Within r²SCAN molecular dynamics, the recoil ejection of SiF from the surface of Si0.5Ge0.5(100)-(2×1), with one H on each dimer atom, then modified (H replaced by F: 0.8 per nm²) (kick along the outward normal to the group SiF as a whole, which has 2 Si-Si and 1 Si-Ge bonds to the surface and whose Si lies 1.57 Å below the highest atom, 1.22 nm² cell at 0 K, one trajectory after a recoil of 8.598 eV) is found to have a surface-normal KE of SiF at 8.8 fs of 7.65 eV, a surface-normal KE of SiF at 19.3 fs of 5.40 eV, a surface-normal KE of SiF at 29.8 fs of 3.75 eV, a surface-normal KE of SiF at 44.8 fs of 2.78 eV, a surface-normal KE of SiF at 59.8 fs of 2.26 eV and a surface-normal KE of SiF at 77.8 fs of 1.72 eV.
Within r²SCAN molecular dynamics, the recoil ejection of SiF from the surface of Si(111) with singly terminated top-layer atoms (2.6 per nm² carrying F instead of Cl, any others keeping Cl) (kick along the outward normal to the group SiF as a whole, which has 3 Si-Si bonds to the surface and whose Si lies 2.06 Å below the highest atom, 1.15 nm² cell at 0 K, one trajectory after a recoil of 7.731 eV) is found to have a surface-normal KE of SiF at 109.73 fs of 1.06 eV and a surface-normal KE of SiF at 135.88 fs of 0.90 eV.